orthorhombic Zr2Zn3 intermetallic (space group Fdd2, no. 43) by PET-OMAD-S (machine-learned potential) -> energy of formation -0.27 eV per atom
hexagonal Nb2PtGa3 intermetallic (space group P63/mmc, no. 194) by PET-MAD-S 1.6 (machine-learned potential) -> energy of formation -0.56 eV per atom
BaSrMgIn (space group F-43m) by MACE-MPA-0 (machine-learned potential) -> energy of formation -0.25 eV per atom
rhombohedral zirconium titanium niobium nitride Zr2Ti4NbN7 (space group R-3m, no. 166) by TM (remark: doubtful: it includes the strain energy of another functional's geometry) -> energy of formation -1.72 eV per atom
Sr3CaS4 (space group Cmmm) by GAM -> energy of formation -1.83 eV per atom
tetragonal Rh2NiAl3 intermetallic (space group P4/mmm, no. 123) by HSE (remark: doubtful: it includes the strain energy of another functional's geometry) -> energy of formation -1.13 eV per atom
tetragonal Al4As2NP (space group I-42m, no. 121) by HSE -> energy of formation -0.72 eV per atom
monoclinic CaGeO3 (calcium metagermanate) (space group C2/c, no. 15) by revTPSS (remark: doubtful: it includes the strain energy of another functional's geometry) -> energy of formation -2.28 eV per atom [observed: CaGeO3 (triclinic, P-1): formation enthalpy -1285.3 kJ/mol (298 K)]
hexagonal Sr2RuGa3 intermetallic (space group P63/mmc, no. 194) by BEEF-vdW (remark: doubtful: it includes the strain energy of another functional's geometry) -> energy of formation -0.36 eV per atom
triclinic Ir8S9Te3 (space group P1, no. 1) by DFT-LDA (remark: doubtful: it includes the strain energy of another functional's geometry) -> energy of formation -0.32 eV per atom
tetragonal AlBCu2S4 (space group I-4, no. 82) by r²SCAN+rVV10 -> energy of formation -0.76 eV per atom
tetragonal tantalum molybdenum nitride TaMoN (space group P4/nmm, no. 129) by optB88-vdW (remark: doubtful: it includes the strain energy of another functional's geometry) -> energy of formation -1.02 eV per atom
La6InPb2 (space group P-62m) by MS-B86bl (remark: doubtful: it includes the strain energy of another functional's geometry) -> energy of formation -0.51 eV per atom
trigonal Ti10Sn7 intermetallic (space group P-31m, no. 162) by DFT-LDA (remark: doubtful: it includes the strain energy of another functional's geometry) -> energy of formation -0.41 eV per atom
HfTaSe2Te2 (space group Cm) by HSE06+D3(BJ) (remark: doubtful: it includes the strain energy of another functional's geometry) -> energy of formation -0.89 eV per atom
rhombohedral Ru3PtAl4 intermetallic (space group R-3m, no. 166) by rVV10 (remark: doubtful: it includes the strain energy of another functional's geometry) -> energy of formation -0.78 eV per atom